Computed values

Sc$_8$SbTe$_3$ [Pm, No. 6] by r2SCAN → elastic constant (C44) 60.5 GPa, elastic constant (C55) 42.0 GPa, elastic constant (C66) 53.1 GPa, elastic constant (C15) -0.1 GPa, elastic constant (C25) -0.1 GPa, elastic constant (C35) 0.6 GPa